With SevenNet-l3i5 (machine-learned potential), we obtain for the (110) surface of periclase (MgO) (thickness t = 10.5 Å) a surface formation energy of 2.1 J/m². In experiments on MgO (Fm-3m), the mean surface energy is 0.957 J/m² (surface free energy, from surface enthalpy and entropy, powder heat capacity calorimetry).
With r2SCAN, we obtain for a fluorite-type TiH2(111) slab (thickness t = 7.7 Å) (remark: doubtful: it includes the strain energy of another functional's geometry) a surface formation energy of 1.4 J/m².
Calculations on the (11-20) surface of LiMoC2 (R-3m) (4.6 Å film) with PBEsol yield a surface formation energy of 1.8 J/m².
With PBEsol, we obtain for the (100) surface of MgNi2P (Pnma) (6.4 Å film) a surface formation energy of 1.6 J/m².
With PBEsol, we obtain for the (10-10) surface of breithauptite (NiSb) (thickness t = 10.2 Å) a surface formation energy of 1.0 J/m².
Calculations on an orthorhombic perovskite ScAlO3(001) slab (thickness t = 5.0 Å) with rigid-ion Morse (force field) yield a surface formation energy of 2.1 J/m².
Calculations on a SnGeSiN4(010) slab (P21/m, No. 11) (thickness t = 4.7 Å) with PET-OMat-S (machine-learned potential) yield a surface formation energy of 1.9 J/m².
With PET-OMat-S (machine-learned potential), we obtain for the (001) surface of VO2 (Pnma) (12.6 Å film) a surface formation energy of 0.8 J/m².
With LDA, we obtain for a face-centered cubic Zr(001) slab (thickness t = 6.8 Å) (remark: doubtful: it includes the strain energy of another functional's geometry) a surface formation energy of 1.6 J/m². Experimentally, Zr (α (hcp), P63/mmc) has a mean surface energy of 1.9 J/m².
Calculations on an ordered In0.5Ga0.5As(11-20) slab (P3m1, No. 156) (thickness t = 8.4 Å) with PBE+D3 (remark: doubtful: it includes the strain energy of another functional's geometry) yield a surface formation energy of 0.6 J/m².
Calculations on a TiGeSi(001) slab (C2/c, No. 15) (thickness t = 10.9 Å) with LDA yield a surface formation energy of 2.1 J/m².
With PBE, we obtain for the (010) surface of Ta-W-Mo compound Ta2WMo2 (Cm, No. 8) (thickness t = 9.1 Å) a surface formation energy of 2.8 J/m².